Calculated properties

ReFeP (Pnma) by DFT (r2SCAN) => ΔE_f -0.09 eV per atom
Gd4C2SeF2 (R-3m) by DFT (r2SCAN) => ΔE_f -2.01 eV per atom
CsK2Cu2Cl7 (Cmcm) by r2SCAN+rVV10 => ΔE_f -1.58 eV per atom
K2CoO3 (Cmme) by r2SCAN+U => ΔE_f -1.39 eV per atom
Ba2Ag2C3S3 (R-3m) by r2SCAN+rVV10 => ΔE_f -0.97 eV per atom
Fe4CoNi3 (P4/mmm) by DFT (r2SCAN) => ΔE_f -0.07 eV per atom
BaMgHgAs2 (P3m1) by r2SCAN+rVV10 => ΔE_f -0.87 eV per atom
Fe7O12 (Im-3) by DFT (r2SCAN) => ΔE_f -1.45 eV per atom
TiV5As2 (P-4m2) by DFT (PBEsol) => ΔE_f -0.50 eV per atom
brannerite-type CdV2O6 (C2/m) by r2SCAN+U => ΔE_f -2.18 eV per atom
Pt3S2Cl2 (Immm) by r2SCAN+D4 => ΔE_f -0.60 eV per atom
ScCrO3 (scandium chromite) (C2) by DFT (r2SCAN) => ΔE_f -3.08 eV per atom
epsilon-VO(PO4) (Cc) by r2SCAN+U => ΔE_f -2.40 eV per atom [observed: VO(PO4) (phase not stated): formation enthalpy = -1658.5 kJ/mol, or -2.4556 eV/atom (298 K)]
Be7Se2I10 (C222) by DFT (r2SCAN) => ΔE_f -0.67 eV per atom
LiMnF4 (P1) by r2SCAN+U => ΔE_f -2.85 eV per atom
LiHgInPb (P2/m), spin polarisation off by DFT (r2SCAN) => ΔE_f -0.13 eV per atom
Ni2FeGa (Fm-3m) by DFT (PBE) => ΔE_f -0.20 eV per atom
Hg2WSe2 (R3m) by HSEsol => ΔE_f -0.36 eV per atom
UTc2Si2 (I4/mmm) by DFT (r2SCAN) => ΔE_f -0.57 eV per atom
KMoS2 (P2/c) by DFT (r2SCAN) => ΔE_f -1.01 eV per atom
Sr2Bi2Te5 (P-3m1) by r2SCAN+rVV10 => ΔE_f -1.02 eV per atom
TlLuSe2 (R-3m) by rev-vdW-DF2 => ΔE_f -1.34 eV per atom
Ir2RuSi (I4/mcm) by DFT (r2SCAN) => ΔE_f -0.30 eV per atom
PbSi2O6 (P-31m) by HSEsol => ΔE_f -2.25 eV per atom
NbFe4Al8 (I4/mmm) by DFT (r2SCAN) => ΔE_f -0.30 eV per atom
CaBe2N2 (P4/mbm) by DFT (r2SCAN) => ΔE_f -1.23 eV per atom
Mg2SiO4 (Fddd) by DFT (r2SCAN) => ΔE_f -2.98 eV per atom [observed: Mg2SiO4 (Pnma): formation enthalpy = -2174 kJ/mol (298 K)]
Na2FeTeO6 (C2) by r2SCAN+U => ΔE_f -1.55 eV per atom
LaAuGe (P6_3/mmc) by DFT (PBE) => ΔE_f -0.88 eV per atom
CsGaF4 (P4/mmm) by PBE0 => ΔE_f -2.90 eV per atom
Sr2NiMnO6 (Fm-3m) by DFT (r2SCAN) => ΔE_f -2.15 eV per atom
(NHS4Cl2)(Cl2) (P1) by r2SCAN+D4 => ΔE_f -0.07 eV per atom